{"formula": "NaOsOCl4", "sg": "C2/m", "xc": "rev-vdW-DF2", "E_f [eV atom⁻¹]": -1.09}
{"formula": "Ca2Pd2Ga", "sg": "C2/c, no. 15", "xc": "BEEF-vdW", "remark": "doubtful: it includes the strain energy of another functional's geometry", "E_f [eV atom⁻¹]": -0.75}
{"formula": "europium orthochromite (EuCrO3)", "xc": "r2SCAN", "remark": "not the ground state", "E_f [eV atom⁻¹]": -2.89}
{"formula": "SnGe2SiSe4S4", "sg": "P2", "xc": "PBEsol", "E_f [eV atom⁻¹]": -0.35}
{"formula": "Ag5F4Br", "sg": "I4/m, no. 87", "xc": "PBEsol", "E_f [eV atom⁻¹]": -0.77}
{"formula": "La3NOS2", "sg": "C2/m, no. 12", "xc": "r2SCAN", "E_f [eV atom⁻¹]": -2.67}
{"formula": "CaCO3", "sg": "P-1", "observed": "CaCO3 (calcite, R-3c): formation enthalpy -1206.9 kJ/mol, or -2.5017 eV/atom", "xc": "LDA", "remark": "doubtful: it includes the strain energy of another functional's geometry", "E_f [eV atom⁻¹]": -2.58}
{"formula": "Li2ZnHfS4", "sg": "P-42m, no. 111", "xc": "r2SCAN", "E_f [eV atom⁻¹]": -1.44}
{"formula": "SrGeV2O8", "sg": "C2/m, no. 12", "xc": "PBEsol", "E_f [eV atom⁻¹]": -2.45}
{"formula": "TaRuGe", "sg": "P-6m2", "xc": "WC", "remark": "doubtful: it includes the strain energy of another functional's geometry", "E_f [eV atom⁻¹]": -0.38}
{"formula": "Sc4Co2Au", "sg": "R-3m", "xc": "MS-B86bl", "remark": "doubtful: it includes the strain energy of another functional's geometry", "E_f [eV atom⁻¹]": -0.37}
{"formula": "Sc4HfAl2", "sg": "R-3m, no. 166", "xc": "r2SCAN+SOC", "E_f [eV atom⁻¹]": -0.26}